{"formula": "InO3Sb", "sg": "#62", "xc": "r²SCAN", "volume per atom [A^3/atom]": 13.5}
{"formula": "Li6N8NbPb4Ta", "sg": "#5", "xc": "LC-ωPBE", "computed band gap [eV]": 6.94}
{"formula": "LaGa6Al", "sg": "P4/mmm", "case": "+3% uniaxial strain along [110]", "xc": "r²SCAN", "volume per atom [A^3/atom]": 20.0}
{"formula": "MoTe6V2", "sg": "#12", "xc": "HSE06+D3(BJ)", "computed band gap [eV]": 0.00}
{"formula": "LaMg2O6Ta", "sg": "#146", "xc": "r²SCAN", "harmonic average of the effective mass of holes over crystal directions [m_0]": 1.671, "Hill shear modulus [GPa]": 67.94, "E_Hill [GPa]": 174.0, "elastic modulus C11 [GPa]": 257.2, "elastic modulus C12 [GPa]": 107.2}
{"formula": "Pd5SnTe2", "sg": "#139", "case": "ε_biax = +1% in the (001) plane", "xc": "rev-vdW-DF2", "volume per atom [A^3/atom]": 20.0}
{"formula": "O2Sn", "sg": "#61", "xc": "HSE06", "computed min. direct gap [eV]": 3.021, "experiment": "O2Sn (P42/mnm): band gap 3.6 eV (bulk)"}
{"formula": "C26H12Cl4GaSe14", "sg": "P21/m", "xc": "r²SCAN+D3(BJ)", "remark": "doubtful: the average over energy may be far from the value at the Fermi level itself, and can even change the other way", "electronic DOS in a window of about ±0.4 eV centered on the Fermi energy [states/eV per atom]": 0.053}
{"formula": "N3Sc2Ti", "sg": "#63", "xc": "TM", "electronic DOS in a window of about ±0.4 eV centered on the Fermi energy [states/eV per atom]": 0.224}
{"formula": "IrS2Tl", "sg": "#194", "xc": "SCAN", "volume per atom [A^3/atom]": 20.2}
{"formula": "C2H6Cl5SeTa", "sg": "#36", "case": "P = 0.5 GPa", "xc": "HSE06+D3", "remark": "doubtful", "electron band mass [m_0]": 4.57}
{"formula": "Al3NbO7", "sg": "#62", "xc": "LDA", "remark": "doubtful: it includes the strain energy of another functional's geometry", "formation energy from the elements [eV atom⁻¹]": -2.96}